Simulation summary

When Au2Cu2BiSb (I4mm) is calculated with DFT (PBEsol), the out-of-plane (c-axis) ρλ product is 10.74 10⁻¹⁶ Ω m². We ran DFT (PBEsol) on N3 Ti1 Zr2 (I4/mmm, #139) and found that its out-of-plane (c-axis) ρλ product is 10.53 10⁻¹⁶ Ω m².